DFT results

Tl2CuAsO4 in P21 by hybrid DFT (HSE06) → theoretical largest E_g near the Fermi energy 2.832 eV, theoretical occupied-unoccupied gap 2.832 eV